Formula	Symmetry	Case	Method	Result
tetragonal TiAg₂	P4/nmm, no. 129	-	OFR2	N(E) within ~0.2 eV of E_F 0.516 states/eV per atom
hexagonal La₂GaAl₂Ge	P6̄m2, no. 187	-0.5% biaxial strain in the (0001) plane	mBEEF	N(E) within ~0.2 eV of E_F 0.406 states/eV per atom; mean in-plane normal stress in the tension-positive convention -0.927 GPa
rhombohedral Li₂B	R3̄m, no. 166	-	DFT-r2SCAN	N(E) within ~0.2 eV of E_F 0.242 states/eV per atom; unscreened plasma energy averaged over polarisation directions 5.147 eV; unscreened plasma energy in the basal plane 5.931 eV; Drude plasma energy ħω_p along the c axis 3.023 eV; (ρλ)_avg over directions 14.46 10⁻¹⁶ Ω m²; ρλ figure of merit for basal-plane transport 11.14 10⁻¹⁶ Ω m²
tetragonal In₃Sc₂Os	P4/mmm, no. 123	-	DFT-HSE06	N(E) within ~0.2 eV of E_F 0.353 states/eV per atom